formula	symmetry	case	method	lattice strain perpendicular to the (0001) planes [%]
Pb5S3Te2	R-3m	+1.6% biaxial strain in the (0001) plane	DFT (PBEsol)	-1.789
SiP2O7	P63/m	+1.5% biaxial strain in the (0001) plane	DFT (PBEsol)	-0.410
Ni2Ti2N3F3	R3	-1% biaxial strain in the (0001) plane	DFT (PBE)	0.835
VNbSe4	P-6m2	+1.6% biaxial strain in the (0001) plane	PBE+D3(BJ)	-0.651
Ti5CN4	R-3m	-2% biaxial strain in the (0001) plane	DFT (PBEsol)	1.347
Ir4Cd	R-3m	+0.75% biaxial strain in the (0001) plane	r2SCAN meta-GGA	-0.489
HgZn3S2Te2	P3m1	-1% biaxial strain in the (0001) plane	DFT (PBEsol)	0.663
ScGe2SbTe5	P3m1	-1% biaxial strain in the (0001) plane	rev-vdW-DF2	0.811
Cr2O3	R-3c	-3% biaxial strain in the (0001) plane	DFT (PBEsol)	3.239
Ta2Ru2Ni3Si8	R3m	+0.5% biaxial strain in the (0001) plane	DFT (PBEsol)	-0.532
Zr3Si3N8	P-6	-0.8% biaxial strain in the (0001) plane	DFT (PBE)	0.438
SnSi4	R3m	+2.4% biaxial strain in the (0001) plane	DFT (PBEsol)	-1.053